Computed values

Nb2Co2GaSb (I-42d) / r2SCAN+rVV10 / V/N 16.2 Å3/atom
ScMgNi2H6 (Amm2) / r2SCAN / V/N 7.8 Å3/atom
Eu2CCl2 (P-3m1) / r2SCAN / V/N 25.3 Å3/atom
LiCr2Be3 (P63/mmc) / r2SCAN / V/N 10.5 Å3/atom